Computed values

Calculations on the neutral aluminum vacancy in trigonal AlRuZr (space group P31m, #157) (27-atom cell, from the pure elements) with SCAN (remark: doubtful: it includes the strain energy of another functional's geometry) yield an energy of formation of 3.06 eV.
With HSE06, we obtain for a silicon atom occupying a tin lattice site in tetragonal SnAg₂BeS₄ (space group I-42m, #121) (1 in 4) a calculated max. energy gap near EF of 1.734 eV and a calculated electronic gap between occupied and empty levels of 1.734 eV.
Calculations on a tellurium atom occupying an iodine lattice site (site 2 of 2) in orthorhombic SnInI₃ (space group Cmcm, #63) (1 in 18) with MACE-MPA-0 (machine-learned potential) yield a substitution energy of 0.99 eV.
With PBEsol, we obtain for trigonal PdIrBaO₆ (11-20) (space group P312, #149) (7.8 Å film) an ionization potential of 5.76 eV.
With r2SCAN, we obtain for a niobium atom occupying an aluminum lattice site in B2 AlRu (1 in 16) a substitution energy of -0.23 eV.
With PBEsol+DMFT, we obtain for the (001) surface of Ca2RhN2 (space group I4/mmm) (6.1 Å film) a long-time d-shell moment in the paramagnet (maximum over sites) of 0.378 μB, a highest instantaneous on-site magnetic moment of the d electrons of 1.291 μB and a quasiparticle mass renormalisation of 1.299.
With optB86b-vdW, we obtain for tetragonal CoMoVTi (1 1 0) (space group P4mm, #99) (8.5 Å film) a WF of 4.57 eV.
Calculations on hexagonal SnCo (space group P6₃/mmc, #194) with v2-sregTM yield a density of states within about 0.2 eV of the Fermi energy of 0.884 states/eV per atom and a mean magnitude of the group velocity on the Fermi surface of 3.324 10⁵ m/s.